Simulation summary

| Compound | Symmetry | Method | Result |
|---|---|---|---|
| gamma-SnF<sub>2</sub> | P4<sub>1</sub>2<sub>1</sub>2, No. 92 | HSE06 | calculated least direct gap 4.87 eV |
| LaZnAs | P6<sub>3</sub>/mmc, No. 194 | PBE | net magnetic moment 0.00 μB/atom |
| ilmenite (FeTiO<sub>3</sub>) | - | r2SCAN+rVV10 | net magnetic moment 0.80 μB/atom |
| NaHF(BF<sub>4</sub>) | P-1, No. 2 | HSE06 | calculated least direct gap 10.02 eV |